Calculated properties

| Compound | System | lab value | Theory | Remark | Result |
|---|---|---|---|---|---|
| P63/mmc V2AlC(0001) on P42/mnm SnO2(101) | - | - | r²SCAN+rVV10 with HSE06 band edges | this method failed a lab check: a barrier's change between two metals on one substrate | electron barrier height -0.19 eV; hole barrier height 3.04 eV |
| Ti2N/AlGaSb2(110) stack | - | - | r²SCAN with HSE06 band edges | this method failed its lab check | electron barrier height 0.51 eV; hole barrier height 0.34 eV |
| Re(0001) on HfO2(101) (tetragonal zirconia structure) | - | - | r²SCAN+rVV10 with HSE06 band edges | - | electron barrier height 2.32 eV |
| scandium substitution for tungsten at the WSi2(110)/Si(001) interface | 1.12×10¹⁴ per cm² | - | DFT (r2SCAN) | another sort of site lies lower; a lone dopant may differ; an idealized interface; this method failed its lab check | Schottky barrier height for electrons, φBn 0.61 eV; valence-band Schottky barrier 0.17 eV |
| cubic LuPd(110)/cubic CdS(110) | - | - | r²SCAN+rVV10 with HSE06 band edges | this method failed a lab check: a barrier's change between two metals on one substrate | electron barrier height -0.14 eV; hole barrier height 2.25 eV |
| L12 Ni3Si(100)/scheelite-type ZrGeO4(001) | - | - | r²SCAN+rVV10 with HSE06 band edges | this method failed a lab check: a barrier's change between two metals on one substrate | electron barrier height 1.34 eV; hole barrier height 4.48 eV |
| HfIr3/SiGe(110) stack | - | - | r²SCAN with HSE06 band edges | this method failed its lab check | electron barrier height 0.73 eV; hole barrier height 0.30 eV |
| RhIn on AlGaN2(0001) | - | - | r²SCAN with HSE06 band edges | this method failed its lab check | electron barrier height 1.51 eV; hole barrier height 2.67 eV |
| Rh2P/ZnO(10-10) stack | - | - | r²SCAN with HSE06 band edges | this method failed its lab check | electron barrier height 0.01 eV; hole barrier height 2.49 eV |
| 1L-GaSe/Y(0001) | - | - | r²SCAN+rVV10 with HSE06 band edges | the sheet didn't stay whole; this method failed a lab check: a barrier's change between two contacts, against spectra | electron barrier height 1.946 eV; hole barrier height 1.042 eV |
| P21/m MoTe2(001) on F-43m CdSe(110) | - | - | r²SCAN+rVV10 with HSE06 band edges | this method failed a lab check: a barrier's change between two metals on one substrate | electron barrier height 0.20 eV; hole barrier height 1.19 eV |
| Pt/AlSb(001) stack | - | Pt on AlSb: Schottky barrier for holes 0.58 eV (p-type) | r²SCAN with HSE06 band edges | this method failed a lab check: a barrier's change between two contacts on one III–V crystal; this method failed a lab check: a barrier's change between two nitrides or other such compounds on Si or Ge | electron barrier height 1.26 eV; hole barrier height 0.31 eV |
| NiSi2/GaSb(100) stack | - | - | r²SCAN with HSE06 band edges | this method failed a lab check: a barrier's change between two contacts on one III–V crystal; this method failed a lab check: a barrier's change between two nitrides or other such compounds on Si or Ge | electron barrier height 0.40 eV; hole barrier height 0.14 eV |
| Sc3In on ZnO(000-1) | - | - | r²SCAN with HSE06 band edges | this method failed its lab check | electron barrier height -0.38 eV; hole barrier height 2.88 eV |
| Al(001) on TiO2(101) (anatase structure) | - | - | r²SCAN+rVV10 with HSE06 band edges | - | electron barrier height 0.06 eV |
| WSi2 on BAs(110) | - | - | r²SCAN with HSE06 band edges | this method failed a lab check: a barrier's change between two contacts on one III–V crystal; this method failed a lab check: a barrier's change between two nitrides or other such compounds on Si or Ge | electron barrier height 1.51 eV; hole barrier height 0.25 eV |